Ca$_2$Sb$_2$S$_5$ (#14) / HSE06+SOC / undoped conductivity over relaxation time (900 K) 4.2e-05 ×10¹⁸ per Ω m s
Mn$_2$Pd$_2$Pt (#71) / r²SCAN / field gradient Vzz (Pt) 12.8 ×10²¹ V/m² / field gradient's asymmetry (Pt) 0.63
Cu$_3$Ta$_7$O$_{19}$ (#176), electrons / HSE06 / Seebeck coefficient at 900 K (doping 1e+18 per cm³) -686 μV/K / Seebeck coefficient at 900 K (doping 1e+19 per cm³) -487 μV/K / Seebeck coefficient at 900 K (doping 1e+20 per cm³) -290 μV/K / Seebeck coefficient at 900 K (doping 1e+21 per cm³) -102 μV/K
Co$_3$Cr$_3$Te$_2$O$_{16}$ (#8) / r²SCAN+U / net spin moment (with spin-orbit coupling) 7.00 μB per formula unit
LaY$_2$MgC (#123) / r²SCAN / formation energy -0.23 eV/atom
BaAu$_2$Si (#122) / r²SCAN / field gradient Vzz (Au) -43.5 ×10²¹ V/m² / field gradient's asymmetry (Au) 0.61
zinc-blende GaAs (F-43m), Au on Ga's site / HSE06 (remark: further charges may be stable) / zero phonon line (hole capture at charge -2) 0.87 eV / relaxation energy (hole capture at charge -2) 0.13 eV / mean phonon energy (hole capture at charge -2) 24 meV / emission peak if radiative (hole capture at charge -2) 0.74 eV / emission width at 300 K (hole capture at charge -2) 0.20 eV
CuNb$_3$O$_8$ (#14), copper self-interstitial, at the allowed chemical potentials that minimize its formation energy / r²SCAN with HSE06 band edges (remark: further charges may be stable) / formation energy with Fermi level at valence band top (charge +1) 0.66 eV
a-Hf$_2$Si$_2$N$_2$O$_5$, selenium-on-oxygen substitution / HSE06 (remark: this method missed its lab check in oxides; a learned potential made the glass) / standard deviation over sites of the vertical level above valence band (charge +2 to +1) 0.24 eV / standard deviation over sites of the vertical level above valence band (charge +1 to 0) 0.59 eV
Hf$_2$Au$_2$Al (#65), 197Au Mössbauer spectrum / r²SCAN / quadrupole splitting (Au) 3.93 mm/s / field gradient Vzz (Au) 36.6 ×10²¹ V/m² / field gradient's asymmetry (Au) 0.27
pyrite-type Ir$_3$Te$_8$ (#148), 193Ir Mössbauer spectrum / r²SCAN+rVV10 / quadrupole splitting (Ir) 1.97 mm/s / field gradient Vzz (Ir) 11.7 ×10²¹ V/m² / field gradient's asymmetry (Ir) 0.75
C$_{10}$H$_{14}$MnN$_8$O$_2$ (#2) / r²SCAN+SOC / magnetic anisotropy constant 0.011 MJ/m³ / magnetic anisotropy energy 0.024 meV per magnetic atom
C$_{18}$H$_{14}$MnN$_8$O$_4$ (#2) / r²SCAN+SOC / magnetic anisotropy constant 0.0025 MJ/m³ / magnetic anisotropy energy 0.0081 meV per magnetic atom
Ta$_3$Sb(PO$_4$)$_6$ (#146), 300 K / r²SCAN / frequency below which heat is carried (90%) 176 cm-1
PrVGe$_3$ (#194) / r²SCAN / Curie Weiss temperature without 4f moments -370 K / slowest magnon speed 110 km/s
Ir$_2$CuZn$_3$ (#65) / r²SCAN / field gradient Vzz (Ir) 1.23 ×10²¹ V/m² / field gradient's asymmetry (Ir) 0.50 / quadrupole coupling size (Ir) 24.3 MHz / highest NQR line (Ir) 12.7 MHz